Computed values

| Compound | Symmetry | System | Theory | Remark | Result |
|---|---|---|---|---|---|
| Ba2HN2 | C2/c | - | HISS | doubtful: the k-mesh, or the interpolation on it, may be too coarse | electronic density of states near the Fermi level (within about 0.2 eV) 0.133 states/eV per atom |
| CsRbCd2P2 | P-3m1 | - | DFT-r2SCAN | without LO-TO splitting | maximum zone-center phonon frequency (no LO-TO splitting) 266 cm-1 |
| CrMo2O6V | R3 | at 4 GPa | DFT-r2SCAN | - | lowest Γ-point phonon frequency excluding acoustic modes (imaginary reported as negative) 172.3 cm-1 |
| beta-CuPd | - | -1.5% biaxial strain in the (111) plane, other dimensions held | DFT (LDA) | - | lowest Γ-point phonon frequency excluding acoustic modes (imaginary reported as negative) 235.7 cm-1 |
| HfSiC2 | Pmc21 | - | SevenNet-0 (machine-learned potential) | - | lowest Γ-point phonon frequency excluding acoustic modes (imaginary reported as negative) 74.99 cm-1 |
| Ag2SrTe2 | I4/mmm | - | revTPSS | - | m_e* 0.22 m0 |
| CsLuO8S2 | P-3m1 | - | DFT-HSE06 | - | heat of formation -2.27 eV atom⁻¹ |
| Cd2STe4Zn3 | R3m | - | DFT-PBEsol | - | lowest Γ-point phonon frequency excluding acoustic modes (imaginary reported as negative) 23.66 cm-1 |
| CF2Sc2 | R-3m | +0.75% biaxial strain in the (0001) plane | PET-MAD-S 1.6+D3(BJ) (machine-learned potential) | - | strain-induced change in total energy 1.293 meV/atom; average in-plane stress (tensile positive) 2.112 GPa |
| PbRb2S4Zn2 | C2/m | - | DFT-HSE06 | - | calculated energy gap 2.32 eV |
| CaLi4P2 | R-3m | - | DFT-r2SCAN | without LO-TO splitting | maximum zone-center phonon frequency (no LO-TO splitting) 478 cm-1 |
| AlCu4Zn | C2/m | - | DFT-PBEsol | - | length of lattice vector a 8.278 Å; lattice constant b 3.478 Å; length of lattice vector c 5.331 Å; mass density 7.923 g/cc; mean distance to the closest neighbouring atom 2.544 Å; interaxial angle β in the conventional cell 108.8 degrees |